First-principles data

DFT (r2SCAN) predicts that PdNi2AgSn2 [Cmmm] has a first-shell Pd bond distance (max.) of 2.740 Å. DFT (r2SCAN) predicts that La2PdSi3 [Pmm2] (+2% biaxial strain in the (001) plane) has a first-shell Pd bond distance (max.) of 2.432 Å and a lattice strain perpendicular to the (001) planes of -1.165 %. DFT (r2SCAN) gives MnP-type PdSi (-1.2% uniaxial strain along [001]) a first-shell Pd bond distance (max.) of 2.898 Å and a strain averaged over the two transverse directions of 0.505 %. DFT (r2SCAN) gives YPd [Cmcm] (+2.4% uniaxial strain along [010]) a first-shell Pd bond distance (max.) of 3.021 Å and a strain averaged over the two transverse directions of -0.842 %. DFT (r2SCAN) predicts that Ti5Pd [Cmmm] (+1% uniaxial strain along [100]) has a first-shell Pd bond distance (max.) of 2.746 Å and a strain averaged over the two transverse directions of -0.393 %. DFT (r2SCAN) gives Sr3PdAs4 [Immm] (+1.2% biaxial strain in the (001) plane) a first-shell Pd bond distance (max.) of 2.513 Å and a lattice strain perpendicular to the (001) planes of -0.951 %. DFT-PBEsol gives PdSe2 [Pbca] (+2% uniaxial strain along [100]) a first-shell Pd bond distance (max.) of 2.612 Å and a strain averaged over the two transverse directions of -0.822 %. DFT (r2SCAN) predicts that V2Ni2PtPd [Pmm2] (-1% biaxial strain in the (100) plane) has a first-shell Pd bond distance (max.) of 2.692 Å and a lattice strain perpendicular to the (100) planes of 0.960 %. DFT (r2SCAN) gives Ca2PdNiZn [Imm2] a first-shell Pd bond distance (max.) of 3.015 Å. r2SCAN+rVV10 predicts that PdSeO3 [P2_1/m] (-0.8% biaxial strain in the (001) plane) has a first-shell Pd bond distance (max.) of 2.020 Å. DFT (r2SCAN) predicts that Ti3NiPd2Ge3 [Amm2] (+1.5% uniaxial strain along [100]) has a first-shell Pd bond distance (max.) of 3.050 Å and a strain averaged over the two transverse directions of -0.505 %. DFT (r2SCAN) predicts that PdAg5 [Cmmm] (+1.6% biaxial strain in the (100) plane) has a first-shell Pd bond distance (max.) of 2.893 Å and a lattice strain perpendicular to the (100) planes of -2.262 %. DFT (r2SCAN) predicts that Pd2B [Pnnm] has a first-shell Pd bond distance (max.) of 2.135 Å. DFT (r2SCAN) predicts that CoCuPd8 [Cmmm] (at 9 GPa) has a first-shell Pd bond distance (max.) of 2.749 Å and a dilatation ΔV/V of -4.324 %. DFT (r2SCAN) predicts that HfNb5Pd2 [Immm] (+1% biaxial strain in the (100) plane) has a first-shell Pd bond distance (max.) of 3.148 Å and a lattice strain perpendicular to the (100) planes of -1.600 %. DFT (r2SCAN) predicts that MgPd5 [Cmmm] (+1.2% biaxial strain in the (001) plane) has a first-shell Pd bond distance (max.) of 2.807 Å and a lattice strain perpendicular to the (001) planes of -1.710 %.